InSiS3, isolated sheet
functional: LAK
electron affinity χ: 4.22 eV

ScPoBr (Pmmn), sheet, 1 layer
functional: HSEsol
electron affinity χ: 4.17 eV

Sc2In3N5 (R3m), (11-20) slab, 5.2 Å thick film
functional: HSE06
electron affinity χ: 3.37 eV

Zr2TiSn2Se10 (C2/m), isolated sheet, thickness of 2 layers
functional: HSE06+D3
electron affinity χ: 5.31 eV

double perovskite La2ZnTiO6, (010) slab, 8.4 Å thick film
functional: BEEF-vdW
electron affinity χ: 3.01 eV

SrCaSi (F-43m), (110) slab, 5.2 Å thick film
functional: vdW-DF-C09
electron affinity χ: 1.41 eV

Y5P4Sb (R-3m), (11-20) slab, 4.0 Å thick film
functional: r²SCAN
electron affinity χ: 3.30 eV

W3MoS7Se (Pm), isolated sheet, thickness of 2 layers
functional: r²SCAN+rVV10
remark: doubtful
electron affinity χ: 3.98 eV